First-principles data

With DD-r²SCAN, we obtain for an Ir substitutional on Si in 4H-SiC in No. 186 (at a hexagonal (h) Si lattice site, total spin moment 1 μB in the 0 charge state and 2 μB in the -1 charge state) (remark: such values missed their lab check) an emission bandwidth at 0 K for electron capture by a center of charge 0 of 0.37 eV and a PL band width W(0 K) for hole capture by the -1 state of 0.36 eV.
With HISS, we obtain for substitutional S adjacent to substitutional Sn in diamond cubic Si (net spin moment: 0 μB for charge +2, 1 μB for charge +1) (remark: such values missed their lab check) an emission bandwidth at 0 K for electron capture by a center of charge +2 of 0.06 eV and a PL band width W(0 K) for hole capture by the +1 state of 0.07 eV.